Hf₃Te₂Se₄ [#6]
functional: r2SCAN+D3(BJ)
alloy formation enthalpy from the R3̄m parent compounds HfSe₂ and HfTe₂: 9.963 meV per atom